## Ru(0001) (clean surface), RuO4 adsorbed on a full inhibitor layer of trimethylamine (bound by NMe3 → C3H8N* + ½ H2; 3.2 per nm²), less one molecule per cell,, slab cell with a surface area of 1.57 nm²
rev-vdW-DF2//r2SCAN+rVV10 results
remark: not checked against measurements
energy of molecular adsorption, with negative values meaning bound: -4.14 eV

## amorphous SiO2 with 4.1 OH/nm², MoO2Br2 adsorbed, slab cell with a surface area of 1.45 nm²
r2SCAN+rVV10 results
remark: not checked against measurements; one patch of a glass that a learned potential made; the slab has a lower form
energy of molecular adsorption, with negative values meaning bound: -0.89 eV

## amorphous Ta2O5 with 4.7 OH/nm², tetrakis(dimethylamido)hafnium adsorbed on a full inhibitor layer of acetic acid (bound by AcOH + OH* → C2H3O2* + H2O; 3.9 per nm²), less one molecule per cell,, slab cell with a surface area of 1.27 nm²
optB88-vdW//r2SCAN+rVV10 results
remark: not checked against measurements; one patch of a glass that a learned potential made; the slab has a lower form
energy of molecular adsorption, with negative values meaning bound: -1.72 eV

## amorphous MoO3, OH coverage 4.1 nm⁻² (native MoOx model), HfCl4 adsorbed on a full inhibitor layer of acetic acid (bound by AcOH + OH* → C2H3O2* + H2O; 4.1 per nm²), slab cell with a surface area of 1.46 nm²
HSE06-D3(BJ)//r2SCAN+rVV10 results
remark: not checked against measurements; a structure isn't fully relaxed; includes a rearrangement of the surface; one patch of a glass that a learned potential made; the reference layer relaxed to a lower form
energy of molecular adsorption, with negative values meaning bound: -1.05 eV

## amorphous Al2O3 with 7.2 OH/nm², MoCl5 adsorbed on a full inhibitor layer of 1,2,4-triazole (bound by triazole + OH* → C2H2N3* + H2O; 2.7 per nm²), slab cell with a surface area of 1.11 nm²
optB88-vdW//r2SCAN+rVV10 results
remark: not checked against measurements; one patch of a glass that a learned potential made; the slab has a lower form
energy of molecular adsorption, with negative values meaning bound: -1.75 eV

## TiN(111), with a full layer of O in the places of the next N, and H on one O in three, Hf(NO3)4 adsorbed, 0.93 nm² cell
rev-vdW-DF2//r2SCAN+rVV10 results
remark: not checked against measurements; includes a rearrangement of the surface
energy of molecular adsorption, with negative values meaning bound: -1.50 eV

## bare W(110), HfCl4 adsorbed on a full inhibitor layer of trimethylamine (bound by NMe3 → C3H8N* + ½ H2; 3.4 per nm²), 1.48 nm² cell
optB88-vdW//r2SCAN+rVV10 results
remark: not checked against measurements; it binds more strongly between the inhibitors
energy of molecular adsorption, with negative values meaning bound: -0.56 eV

## amorphous HfO2 with 6.7 OH/nm², (cyclopentadienyl)tris(dimethylamido)hafnium adsorbed on a full inhibitor layer of hexafluoroacetylacetone (enol) (bound by Hhfac + OH* → C5HO2F6* + H2O; 2.5 per nm²), slab cell with a surface area of 1.19 nm²
HSE06-D3(BJ)//r2SCAN+rVV10 results
remark: not checked against measurements; one patch of a glass that a learned potential made
energy of molecular adsorption, with negative values meaning bound: -0.61 eV

## Mo(110) (clean surface), tetrakis(dimethylamido)molybdenum adsorbed on a full inhibitor layer of acetic acid (bound by AcOH → C2H3O* + O* + ½ H2; 3.9 per nm²), less one molecule per cell,, slab cell with a surface area of 1.54 nm²
optB88-vdW//r2SCAN+rVV10 results
remark: not checked against measurements; its electronic state is in doubt; the adsorbed precursor is ionized, so this holds only at about one per cell
energy of molecular adsorption, with negative values meaning bound: -1.76 eV

## amorphous Si3N4 with 4.3 NH2 and 4.3 NH per nm², tetrakis(dimethylamido)hafnium adsorbed on a full inhibitor layer of methanesulfonic acid (bound by MeSO3H + NH2* → CH3SO3* + NH3; 3.4 per nm²), 1.16 nm² cell
r2SCAN+rVV10 results
remark: not checked against measurements; one patch of a glass that a learned potential made; the slab has a lower form
energy of molecular adsorption, with negative values meaning bound: -0.85 eV

## bare Cu(111), RuO4 adsorbed on a full inhibitor layer of pivalic acid (bound by tBuCOOH → C5H9O2* + ½ H2; 3.4 per nm²), 1.48 nm² cell
r2SCAN+rVV10 results
remark: not checked against measurements; the inhibitors move aside, over an unknown barrier
energy of molecular adsorption, with negative values meaning bound: -3.64 eV

## model ruthenium native oxide, disordered RuO2 on Ru(0001), OH density 3.8 per nm², H2 adsorbed, slab cell with a surface area of 1.57 nm²
rev-vdW-DF2//r2SCAN+rVV10 results
remark: not checked against measurements; its electronic state is in doubt; one patch of a glass that a learned potential made
energy of molecular adsorption, with negative values meaning bound: -0.15 eV